First-principles data

compound, system, functional, remark, decimal logarithm of the rate constant k in reciprocal seconds at 200 °C, decimal logarithm of the rate constant k in reciprocal seconds at 300 °C, decimal logarithm of the rate constant k in reciprocal seconds at 400 °C
inward diffusion of N at the Mo(111) surface, "the most weakly bound atom of an adsorbed layer of 5.8 N atoms/nm² (3 per cell), with the others left on the surface, from its most stable site on the surface to that up to 2.15 Å deep", BEEF-vdW + harmonic transition-state theory on rescaled rev-vdW-DF2 geometries and vibrations, not checked against measurements, -15.7, -10.8, -7.3
outdiffusion of boron at the ZrSi₂(021) surface with Si termination, "c shortest, b longest, 1.6 B atoms per nm², from the ground-state site at most 2.58 Å deep up to the ground-state surface site", BEEF-vdW + harmonic transition-state theory on rescaled rev-vdW-DF2 geometries and vibrations, "not checked against measurements; metastable, as a structure with a displaced host atom lies lower; the saddle leads to a state with a displaced host atom", 8.5, 9.3, 9.8